Calculated properties

the reaction MoCl4(g) + 2 CH3OH(g) → Mo(s) + 2 HCHO(g) + 4 HCl(g); r2SCAN+rVV10//rev-vdW-DF2 (remark: this method missed its lab check, putting depositions too far uphill); electronic reaction energy: 3.49 eV; reaction free energy with each gas at 1 bar (200 °C): 1.21 eV; reaction free energy with each gas at 1 bar (300 °C): 0.84 eV; reaction free energy with each gas at 1 bar (400 °C): 0.47 eV